orthorhombic PdPt3Ca2Si4 [C222, no. 21], substitutional Sb on the Si site (site 2 of 3), 1 in 12; r2SCAN; lattice parameter a: 6.020 angstrom; b-axis length: 6.003 angstrom; c: 9.854 angstrom; average of the 4 shortest interatomic distances from the doping site: 2.615 angstrom; atomic volume change ΔΩ/Ω_0: 2.548 %
SnTiZr, slab model of the (001) surface, about 8 Å thick (on the ordered crystal's own axes); HSE12; maximum site-projected spin moment: 1.189 μ_B
tetragonal Ac3O4I [P4/mmm, no. 123], substitutional Se on the I site, 1 in 4; PBEsol; calculated largest spacing between adjacent energy levels near the Fermi level: 2.717 eV; calculated energy separation between the highest filled and lowest empty states: 0.000 eV
orthorhombic GaCd2CuSe4 [Fmm2, no. 42]; PET-OMat-S (machine-learned potential); volume per atom: 26.1 Å³ per atom